DFT results

DFT (r2SCAN) predicts that Li2MgSnS4 in I-4 has an ab-plane hole mass of 1.5 m_e and a c-axis hole mass m_h,c of 1.4 m_e. DFT (r2SCAN) gives ordered Ga0.5Al0.5F3 in R-3 an ab-plane hole mass of 9.8 m_e and a c-axis hole mass m_h,c of 5.3 m_e. DFT (r2SCAN) gives Li3LaSe3 in R-3 an ab-plane hole mass of 2.2 m_e and a c-axis hole mass m_h,c of 0.96 m_e. r2SCAN+U+rVV10 predicts that C5H18N2O21Se6V3 in P1 has a hole mass m_h at 10 degrees from [110] of 25 m_e and an effective mass of holes at 15° to the ab-plane normal of 43 m_e. DFT (r2SCAN) gives Eu2InSbO7 in Imma a hole eff. mass (b direction) of 1.4 m_e, a c-axis hole mass m_h,c of 8.8 m_e and an a-axis hole mass m_h,a of 14 m_e. r2SCAN+rVV10 gives CsNpSiS4 in P-1 a hole effective mass at 2° from the b axis of 42 m_e. r2SCAN+U predicts that La3Fe2Cr2CmO12 in Pmm2 has an a-axis hole mass m_h,a of 3.0 m_e, a hole eff. mass (b direction) of 3.5 m_e and a c-axis hole mass m_h,c of 47 m_e. r2SCAN+rVV10 gives C12H13NO3RuSi in P-1 a hole eff. mass (3° from c) of 5.7 m_e, a hole mass m_h at 23 degrees from [11−1] of 28 m_e and a hole mass m_h at 20 degrees from [1−10] of 46 m_e.